First-principles data

Calculations on P21/c HfO2 (εxx = εyy = +1% referred to the polar phase's (011) plane, this phase's own lowest-energy orientation) with r2SCAN meta-GGA (remark: not checked against measurements) yield a mean static dielectric constant at fixed strain of 19.3, a static permittivity normal to the film (at fixed strain, with its long axis in the film's plane and its twofold axis at about 45° to the film's normal) of 21.4, a mean high-frequency relative permittivity of 4.60, a smallest principal component of the clamped static dielectric tensor of 14.2, an intermediate principal static dielectric constant (strain-clamped) of 21.4 and a maximum principal value of the clamped static dielectric tensor (constant strain) of 22.3.